r2SCAN meta-GGA gives monoclinic Ta2Nb4C3N3 (space group Pm) (superlattice with a 1 + 1 repeat) a density of states within about 0.4 eV of the Fermi level of 0.513 states/eV per atom.
r2SCAN meta-GGA gives rhombohedral ordered NbMo1.5W1.5 (space group R-3m) (superlattice with a 1 + 1 repeat) a density of states within about 0.4 eV of the Fermi level of 0.447 states/eV per atom.
LDA (VWN) gives monoclinic Mn2Fe2Pt2CoNi (space group Pm) (superlattice with a 1 + 1 repeat) (remark: doubtful: the average over energy may be far from the value at the Fermi level itself, and can even change the other way) a density of states within about 0.4 eV of the Fermi level of 1.400 states/eV per atom.
r2SCAN meta-GGA predicts that ZrTiSi2 (space group Pmn21) has a density of states within about 0.4 eV of the Fermi level of 0.323 states/eV per atom.
GGA-PBEsol predicts that α-zirconium (space group P63/mmc) has a density of states within about 0.4 eV of the Fermi level of 1.093 states/eV per atom, a Drude plasma energy (mean over directions) of 4.144 eV, a Drude plasma energy (in the basal plane) of 3.969 eV, a Drude plasma energy (along c) of 4.474 eV, a resistivity times mean free path, ρλ (mean over directions) of 12.45 10⁻¹⁶ Ω m² and a resistivity times mean free path, ρλ (in the basal plane) of 14.77 10⁻¹⁶ Ω m².
MS2 predicts that orthorhombic ordered Hf0.5Zr0.5VSiGe (space group Pmm2) (superlattice with a 1 + 1 repeat) has a density of states within about 0.4 eV of the Fermi level of 0.725 states/eV per atom.
GGA-PBE predicts that tetragonal CuIr (space group P4/mmm) (superlattice with a 1 + 1 repeat) has a density of states within about 0.4 eV of the Fermi level of 1.396 states/eV per atom, a shear modulus (Hill average) of 72.12 GPa, a Young's modulus (Hill average) of 195.7 GPa, a Drude plasma energy (mean over directions) of 7.263 eV, a Drude plasma energy (in the basal plane) of 7.867 eV and a Drude plasma energy (along c) of 5.873 eV.
SCAN gives 1T-TiSeS (superlattice with a 1 + 1 repeat) (remark: doubtful) a density of states within about 0.4 eV of the Fermi level of 0.180 states/eV per atom.
GGA-PBEsol gives hexagonal Y2In (space group P63/mmc) (remark: doubtful) a density of states within about 0.4 eV of the Fermi level of 1.096 states/eV per atom.
optB88-vdW predicts that PdPtGe2 (space group Pmc21) (1 + 1 superlattice) has a density of states within about 0.4 eV of the Fermi level of 0.311 states/eV per atom.
PW91 predicts that hexagonal TaTiB4 (space group P6/mmm) (superlattice with a 2 + 2 repeat) (remark: doubtful) has a density of states within about 0.4 eV of the Fermi level of 0.216 states/eV per atom.
r²SCAN+rVV10 gives orthorhombic MnFe6Co (space group Amm2) a density of states within about 0.4 eV of the Fermi level of 0.777 states/eV per atom, a spin polarisation near the Fermi level of 9.02 % and a largest spin moment on one atom of 2.686 μB.